Simulation summary

According to HISS, a C dangling bond with three Si back bonds near the interface of SiO2 on 4H-SiC{0001} polar faces (0.8 Å into the 4H-SiC from interface 2, the C face, (000-1), of 4H-SiC against SiO2, total charge 0, reaction: C• + NH3 → C-NH2 + H) (remark: one path at one site in one model; not checked against measurements) has an energy of the initial state relative to the neutral dangling bond alone and NH3 in the gas of 1.03 eV, an energy of the transition state relative to the neutral dangling bond alone and NH3 in the gas of 3.10 eV and an energy of the final state relative to the neutral dangling bond alone and NH3 in the gas of 2.10 eV.